Simulation summary

Compound & Symmetry & Case & Theory & Remark & Result \\
\hline
ordered Na₂InSb₀.₅As₀.₅ & P4/mmm, no. 123 & - & PBEsol & doubtful & average DOS within approximately ±0.2 eV of the Fermi level 0.480 states/eV per atom \\
TaHf2NbGe4 & Pmmm & on the lattice of TaHf2NbSi4 & PBEsol & - & average DOS within approximately ±0.2 eV of the Fermi level 0.425 states/eV per atom \\
Ti4CN3 & C2/m & -0.8% uniaxial strain along [100] & LDA & - & average DOS within approximately ±0.2 eV of the Fermi level 0.354 states/eV per atom; total energy per atom referenced to zero strain 0.916 meV per atom; σ_uniaxial (tensile > 0) -3.905 GPa \\
L12 titanium trialuminide & - & - & LDA & - & average DOS within approximately ±0.2 eV of the Fermi level 0.586 states/eV per atom \\
HgZnOSe & P3m1 & on the lattice of HgZnOS & vdW-DF-cx & - & average DOS within approximately ±0.2 eV of the Fermi level 0.277 states/eV per atom; mean magnitude of the group velocity on the Fermi surface 2.784 10⁵ m/s \\
ordered Mg₀.₅Cd₀.₅Se₀.₂₅Te₀.₇₅ & Pmmm, no. 47 & - & LDA & doubtful & average DOS within approximately ±0.2 eV of the Fermi level 0.201 states/eV per atom \\
Ir1 Pd3 Ti4 & P4/mmm, no. 123 & - & PBE & - & average DOS within approximately ±0.2 eV of the Fermi level 1.305 states/eV per atom \\
Ir1 O4 Ti1 & Cmmm, no. 65 & +1.5% uniaxial strain along [001] & LDA (VWN) & - & average DOS within approximately ±0.2 eV of the Fermi level 0.371 states/eV per atom \\